Calculations on an In atom (bonded to 5 O at 2.08 to 2.33 Å) in amorphous In-Ga-Zn oxide (In:Ga:Zn = 5:1:6) (defect-free, quenched sample 5) with LAK on r2SCAN geometries (remark: such values missed their lab check, which had only other elements; a learned potential made the glass) yield a quadrupole coupling C_Q of ¹¹⁵In of 303 MHz. Calculations on an In atom (bonded to 5 O; to 6 O without the defect; 3.95 Å from the defect) at interstitial H (charge -1; as H on metal; nearest metals Zn at 1.9 Å, In at 1.9 Å, Zn at 2.2 Å, Zn at 2.5 Å and Zn at 3.2 Å) in amorphous In-Ga-Zn oxide (In:Ga:Zn = 1:1:4) with HSE06 on r2SCAN geometries (remark: such values missed their lab check, which had only other elements; a learned potential made the glass; usually not the lowest form at this charge; includes a lasting rearrangement of the glass) yield a quadrupole coupling C_Q of ¹¹⁵In of 183 MHz. With r2SCAN with semicore states, we obtain for an In atom (bonded to 6 O at 2.11 to 2.34 Å) in amorphous In-Ga-O with In:Ga = 2:1 (melt-quench model no. 6, without defects) (remark: such values missed their lab check, which had only other elements; a learned potential made the glass) a quadrupole coupling C_Q of ¹¹⁵In of 144 MHz. Calculations on an In atom (bonded to 4 O and 1 H; to 6 O without the defect; 2.03 Å from the defect) at an O vacancy with one H 3.6 Å away (charge -1; as H on metal; the missing O was bonded to 2 In and 1 Zn; the metals nearest to the vacant site are Zn at 1.4 Å, Ga at 1.5 Å, In at 2.4 Å, Zn at 2.9 Å and Zn at 3.5 Å) in amorphous phase of InGaZnO$_4$ (3 K/ps quench) with HSE06 on r2SCAN geometries (remark: such values missed their lab check, which had only other elements; a learned potential made the glass; metals trap two of the electrons, and in HSE06 such forms are almost never as stable as charge +1) yield a quadrupole coupling C_Q of ¹¹⁵In of -161 MHz.